r2SCAN meta-GGA predicts that a Ga atom (bonded to 4 O; 3.35 Å from the defect) at interstitial H (charge -1; as H on metal; nearest metals Zn at 1.7 Å, In at 1.9 Å, Zn at 3.0 Å, Ga at 3.3 Å and Ga at 3.5 Å) in low-density amorphous structure of InGaZnO4 at 5.53 grams per cubic centimetre (remark: not checked against measurements; a learned potential made the glass; usually not the lowest form at this charge; without the cell's charged background, about 0.2 eV higher per unit of positive charge; with the core hole its sign may differ) has an initial-state contribution to the Ga 1s binding energy shift from the average over Ga atoms in the defect-free film of -0.08 eV and an initial-state contribution to the Ga 1s binding energy shift, referenced to the same atom with no defect present of -0.10 eV.